SrF2(111), reaction Sr* + 2 F* + Hacac(g) → Sr vacancy + SrF(acac)(g) + HF(g) at a top Sr atom (originally bonded to 7 F), 1.29 nm² cell by rev-vdW-DF2//r²SCAN+rVV10 (remark: r2SCAN+rVV10 missed its lab check on which materials etch) → energy of the overall reaction per atom removed 5.80 eV
gaseous BCpCl2 by PBE0-D3(BJ) → closest B-C separation between the central atom and its ligands 1.575 Å, longest center-to-ligand B-C distance 3.355 Å, closest B-Cl separation between the central atom and its ligands 1.744 Å, longest center-to-ligand B-Cl distance 1.754 Å, IAO partial charge of the central B atom 0.23 e, Bader charge of the central B atom 2.01 e
SiClI<sub>2</sub> on Si-terminated h-MoSi<sub>2</sub>(10-11) by r²SCAN+rVV10//rev-vdW-DF2 (remark: the same calculation in rev-vdW-DF2 missed its lab check; the surface itself rearranges; some starts fell apart, so it may be short-lived) → energy of formation from HCl(g), SiH<sub>4</sub>(g), HI(g) and H<sub>2</sub>(g) -3.51 eV
CH<sub>3</sub>C(CH<sub>2</sub>)NH<sub>2</sub> adsorbed on the Si-terminated CoSi<sub>2</sub>(111) surface by rev-vdW-DF2 → vibrational zero-point energy change accompanying adsorption 0.05 eV, net atoms-in-molecules (AIM) charge of the adsorbate 0.06 e, ΔΦ<sub>ads</sub> at an area of 1.12 nm² per adsorbate -1.38 eV, upper end of the adsorbate's harmonic vibrational spectrum 3498 1/cm
silicon nitride cluster model Si(OH)<sub>3</sub>-NHSiH<sub>3</sub> in the second intermediate state of its Si–N bond-breaking reaction with aqueous OH⁻, 3 further explicit waters, etchant at 1 mol/L, associative path; at this point: adduct by ωB97M-V/SMD//B3LYP-D4 → Wiberg bond order (WBO) of the silicon–nitrogen bond to the leaving group 0.35, intrinsic atomic orbital (IAO) charge on the Si center 1.85 e, leaving N atom charge (IAO) -0.94 e
MoOCl<sub>4</sub> + B → MoOCl<sub>3</sub> + BCl reaction with all species adsorbed on Mo(321) by rev-vdW-DF2 (remark: this method missed its lab check; a much lower path may exist; only an estimate, as no saddle converged; further bonds break past the saddle) → ΔE‡ from the separately adsorbed reactants 1.67 eV
amorphous InGaZnO<sub>4</sub> with a low mass density of 4.75 g cm⁻³, O atom (neighbours Ga at 1.89 Å (which has 4 O), Zn at 2.00 Å (2 O), Zn at 2.13 Å (4 O), In at 2.21 Å (5 O); 2.5 Å from the defect) at an O vacancy (charge 0; the missing O was bonded to 2 In and 1 Zn; nearest metals Zn at 1.6 Å, In at 1.9 Å, In at 2.5 Å, Ga at 3.0 Å and Ga at 3.5 Å) by LAK on r²SCAN geometries (remark: such values missed their lab check; a learned potential made the glass) → ¹⁷O NMR quadrupolar coupling parameter C_Q -2.92 MHz, electric field gradient asymmetry parameter 0.27
pseudomorphic Ru on Ni(100), 1 monolayer by r²SCAN+rVV10 → surface work function 5.35 eV, shortest interfacial bond length to substrate Ni 2.57 Å, net Bader charge per atom of the first layer -0.05 e, unsigned Hirshfeld spin moment per atom in the outermost layer 0.06 μ_B, top-layer ε<sub>d</sub> relative to E<sub>F</sub> -1.87 eV
a-InGaZnO (In:Ga:Zn = 1:1:4), O atom (neighbours Ga at 1.84 Å (which has 4 O), Zn at 1.86 Å (3 O), In at 2.14 Å (5 O); 2.74 Å from the defect) at an O vacancy (charge +1; the missing O was bonded to 1 In and 3 Zn; nearest metals Zn at 1.7 Å, Zn at 1.7 Å, Zn at 1.9 Å, In at 2.4 Å and Ga at 3.6 Å) by r2SCAN (remark: not checked against measurements; a learned potential made the glass; this form is never the stable one in HSE06) → isotropic component of the ¹⁷O hyperfine tensor -28.9 MHz, principal ¹⁷O hyperfine coupling constant of smallest magnitude -19.1 MHz, principal ¹⁷O HFCC (middle in magnitude) -19.4 MHz, oxygen-17 principal hyperfine parameter A of largest magnitude -48.3 MHz
amorphous In-Ga-Zn oxide (In:Ga:Zn = 1:4:1), O vacancy (charge +1; the missing O was bonded to 1 In, 1 Ga and 1 Zn; nearest metals Ga at 1.7 Å, In at 2.0 Å, Zn at 2.5 Å, Ga at 3.2 Å and Ga at 3.5 Å) by HSE06 on r²SCAN geometries (remark: not checked against measurements; a learned potential made the glass; this form is never the stable one in HSE06) → In, Ga and H hyperfine-induced ESR width (SD of the full spectrum about its centre) 210.4 mT, second-moment width √M<sub>2</sub> of the full In, Ga and H ESR hyperfine envelope omitting the nucleus with the largest share of M<sub>2</sub> 30.6 mT, unpaired-spin participation ratio relative to the cell size (about 170 atoms) 0.044
m-hafnium oxide, pair made of a Sn dopant on a Hf site and the O self-interstitial (Sn<sub>Hf</sub>–O<sub>i</sub>), charge -2, atom: Sn with 7 O at 2.03 to 2.32 Å, part of the defect by PBEsol ΔSCF on r²SCAN geometries (remark: such values missed their lab check, which had only other elements) → Sn 3d binding energy minus that of tin substituting for hafnium in charge state 0 -0.33 eV
RhSi (rhodium silicide) (P2<sub>1</sub>3, #198), free-standing 0.46 nm diameter [100] nanowire, 6 atoms per unit cell, composition Rh<sub>3</sub>Si<sub>3</sub> by PBEsol + non-self-consistent spin-orbit coupling on rescaled r²SCAN geometries (remark: partly reconstructed from the ideal cut) → N(E<sub>F</sub>) 0.536 states/(eV atom)
bare TiN (100) substrate, C atom (bonded to 3 H and O; one of 4 alike) of intact adsorbed Hf(OMe)4, adsorbed at a surface density of 0.86 × 10¹⁴ per cm² by r²SCAN ΔSCF on r²SCAN+rVV10 geometries (remark: its lab check passed, but had no case like this) → E<sub>B</sub>(C 1s) (E<sub>F</sub> = 0, calibrated to one experimental line) 287.34 eV
gaseous GaCl(NH2), name: amidochlorogallium by B2GP-PLYP-D3(BJ)//ωB97X-D3(BJ) (remark: not checked against measurements) → first vertical ionization energy 8.71 eV, adiabatic ionization energy 7.42 eV, EA_vert 1.65 eV, EA_ad 2.25 eV, vertical electron detachment energy of the anion 2.82 eV
bond scission of adsorbed SiH<sub>2</sub>F<sub>2</sub> that gives SiHF<sub>2</sub>* and H* on rhodium (111) by harmonic transition-state theory on RPBE//rev-vdW-DF2 (remark: it probably has a faster way to split; no saddle was found on the path; a reactant or product has no intact minimum) → log10 k<sub>b</sub> (s⁻¹ per site, unit coverages) at 300 °C 5.0
gas-phase reaction Si(OMe)4 → Si(OMe)3 + OMe by PBE0-D3(BJ) → Si-O bond length to the leaving ligand in the reactant 1.625 Å, total Wiberg-Mayer bond order to the leaving ligand 0.77, relaxed force constant of the dissociating bond 496 N/m, QTAIM charge of the leaving ligand in the reactant -0.82 e, electronic dissociation energy with fragments kept at their geometries in the reactant 515 kJ/mol
two-atom system of uncharged Fe and Cs in free space, lowest-lying state found, measured from the free-atom dissociation limit by scalar-relativistic CCSD(T) (remark: not checked against measurements) → V(r = 0.9 Å) 256.6 eV, V(r = 1 Å) 158.6 eV, V(r = 1.1 Å) 100.9 eV, V(r = 1.2 Å) 66.29 eV, V(r = 1.3 Å) 43.01 eV, V(r = 1.4 Å) 28.12 eV
aqueous conversion of [Bi(C6H5N3)(H2O)8]³⁺ (tricapped trigonal prismatic, singlet, ligand bound by 1 ring N, protonated at ring N) to [Bi(C6H5N3)(H2O)7]³⁺ (square antiprismatic, singlet, ligand bound by 1 ring N, protonated at ring N), balanced by liquid water; ligand, in any protonation state: benzotriazole by ωB97M-V/SMD//B3LYP-D4 with no outer waters (remark: not checked against measurements) → standard Gibbs free energy change at 25 °C -3.1 kJ/mol
clean Ir(111) surface, Mo atom (in F5Mo; bonded to 5 F, and to Ir of the surface) of the adsorbed product of the step MoF6 → MoF5* + F*, adsorbed at a surface density of 0.98 × 10¹⁴ per cm² by PBEsol ΔSCF on r²SCAN+rVV10 geometries (remark: not checked against measurements; the product may have lower forms; less sure for a transition metal in a compound) → ΔE<sub>B</sub>(Mo 3d5/2) relative to Mo bound to 6 F in MoF<sub>6</sub>(g), with the adsorbate-free work function φ added to the Fermi-referenced E<sub>B</sub> -6.91 eV
180° domain wall on (010) in ferroelectric orthorhombic Pca2_1 ZrO<sub>2</sub> with Sr substituted for Zr at the wall, DW type: tetragonal pattern conserved with no polar-layer offset, charge: -2, defect position in nonpolar parent cell: (0, 0, 0), DW area per defect: 54 Å², DW motion: O stays in its cation tetrahedron by r²SCAN+rVV10 (remark: not checked against measurements; the periodic cell distorts the wall's potential step; the wall slides freely from some places; uncorrected for its images' field, which can attract the wall) → ΔE‡ of the domain-wall step through the defect, easier direction 0.126 eV, harder-direction activation barrier for a domain-wall step across the defect 0.135 eV, highest overall energy barrier for domain-wall motion past the defect in the easier direction 0.279 eV, overall activation energy for the domain wall to cross the defect, harder direction 0.337 eV
gaseous GaCl2(NH3), name: amminedichlorogallium by PBE0-D3(BJ)//ωB97X-D3(BJ) (remark: not checked against measurements) → first vertical ionization energy 7.99 eV, adiabatic ionization energy 6.67 eV, EA_vert 1.34 eV, EA (adiabatic, anion made up of loosely associated fragments) 2.32 eV, anion VDE (anion is a weakly bound complex of fragments) 3.81 eV
gas-phase dissociative ionization e⁻ + CH2FCF2 → CH2=CF2 + F⁺ + 2 e⁻, parent molecule: 1,1,2-trifluoroethyl radical by B2GP-PLYP-D3(BJ)//ωB97X-D3(BJ) (remark: not checked against measurements) → thermochemical threshold at 0 K 19.32 eV
Ru (hcp) bicrystal with a (40-45) symmetric tilt boundary, rotation axis [1-210] by r2SCAN (remark: not checked against measurements) → work of separation (W<sub>sep</sub>) 4.88 J m⁻²
bare Cu(111) versus amorphous Si3N4 with 4.3 NH2 and 4.3 NH per nm², initial uptake of tetrakis(tert-butoxo)hafnium after the inhibitor pyridine (100 Pa; a layer with a one-molecule gap in each cell wherever it stays), precursor at 10 Pa by transition-state theory on optB88-vdW//r²SCAN+rVV10 (no better than guessing on published processes) (remark: r2SCAN+rVV10 missed its lab check on sticking probabilities; first steps on ideal surfaces, not a film's selectivity; one patch of a glass that a learned potential made; the slab has a lower form; this approach missed its lab check on selectivity; uptake on Cu(111) is rough) → base-10 logarithm of the uptake rate on Cu(111) relative to Si<sub>3</sub>N<sub>4</sub> at 150 °C -0.5
AlN(0001), with three F for every four top Al atoms, surface Al atom (bonded to 3 N, and to Cl of the adsorbate; 1.7 Å below the adsorbate-free surface's top heavy atom) beside reacted AlMe2Cl (split into C2H6Al (on Al and F) and Cl (on Al)), coverage 1.00 per nm² by PBEsol ΔSCF on r²SCAN+rVV10 geometries (remark: its lab check passed, but had no case like this; the slab has an unscreened polarization field; the slab's own field lowers the top's lines by roughly 0.55 eV against the substrate's; other products may be lower) → E<sub>B</sub>(Al 2p3/2) − E<sub>B</sub>(substrate Al 2p3/2) -0.13 eV
zinc-blende aluminum phosphide (F-43m, #216), Na dopant on an Al site (NaAl), charge state -2, free-carrier scattering neglected, defect concentration 1 × 10²⁰ cm⁻³ by PBEsol (partly with r²SCAN force constants) + T-matrix and Boltzmann transport (remark: the same calculation in r2SCAN missed its lab check on dopants that give free carriers; the defect's scattering is probably a little low) → relative reduction in κ<sub>ph</sub> (300 K) 54 %, additional thermal resistivity at 300 K 14 m K/kW
β-Si<sub>3</sub>N<sub>4</sub> (0001) facet functionalized with NH<sub>2</sub> at 6.0/nm² and NH at 6.0/nm², Si atom (in ClH3NSi; bonded to H, N and Cl, and to N of the surface) of the adsorbed product of the step N-SiHCl2* + NH3 → N-SiHCl(NH2)* + HCl (earlier: SiHCl3 binds at N-H and loses Cl as HCl), adsorbed at a surface density of 0.67 × 10¹⁴ per cm² by r²SCAN+rVV10 (remark: the product may have lower forms) → bonded Si–H distance 1.48 Å, bonded Si–N distance 1.71 Å, bonded Si–Cl distance 2.09 Å, silicon–nitrogen bond distance to the surface 1.68 Å, height h above the top non-H atom of the adsorbate-free slab 1.6 Å
Cu (copper), Y substitutional (YCu) by PBEsol (remark: this method missed its lab check) → isotropic elastic dipole (positive for lattice expansion) 16.4 eV
surface reaction Ta(CH<sub>3</sub>)<sub>2</sub>Cl_ads → Ta(CH<sub>3</sub>)Cl_ads + CH<sub>3</sub>_ads on TaSi<sub>2</sub>(10-12), Si termination by harmonic transition-state theory on r²SCAN+rVV10//rev-vdW-DF2 (remark: the same calculation in rev-vdW-DF2 missed its lab check on barriers) → log10 k<sub>b</sub> (s⁻¹ per site, unit coverages) at 300 °C 0.5
paired Sr_Hf and V_O at the 180° DW on (010) in o-HfO<sub>2</sub> (Pca2_1), wall without tetragonal-mode reversal or polar-layer shift, moving with O kept inside its metal tetrahedron, one q = 0 complex per 53 Å² of wall, located at (0, 0, 0) and (0.25, -0.25, 0.25) in the non-polar parent cell, 3-fold O site by r²SCAN+rVV10 (remark: not checked against measurements) → domain-wall propagation barrier in the absence of the defect, at equal wall area 0.264 eV
clean (0001) face of Al<sub>2</sub>O<sub>3</sub> in the alpha phase, C atom (bonded to 3 H and C; 3.1 Å above the adsorbate-free surface's top heavy atom) of intact adsorbed Ru(EtCp)2, adsorbed at a surface density of 0.73 × 10¹⁴ per cm² by PBEsol ΔSCF on r²SCAN+rVV10 geometries (remark: not checked against measurements) → core-level C 1s binding-energy shift (relative to C bonded to 3 H and C in gaseous Ru(EtCp)2) -0.04 eV
clean W(110) surface, reaction Mo(NtBu)2(NMe2)2 → Mo(NtBu)(NMe2)2* + NtBu* (Mo(NtBu)2(NMe2)2 = bis(tert-butylimido)bis(dimethylamido)molybdenum) at a full inhibitor layer of trimethoxy(propyl)silane (bound by Si(nPr)(OMe)3 → SiC5H13O2* + CH2O* + ½ H2; 2.0 per nm²), less one molecule per cell,, 1.48 nm² supercell, gas pressure 10 Pa by transition-state theory on r²SCAN+rVV10 (remark: not checked against measurements; a higher saddle may lie on the way; the product can fall back, so it assumes a further step that takes 1 s; the reference layer relaxed to a lower form; with estimated vibrations) → log10 of the site-normalized net reaction rate in s⁻¹ at 150 °C, with competing channels neglected -8.8, log10 of the site-normalized net reaction rate in s⁻¹ at 250 °C, with competing channels neglected -5.0, log10 of the site-normalized net reaction rate in s⁻¹ at 350 °C, with competing channels neglected -6.5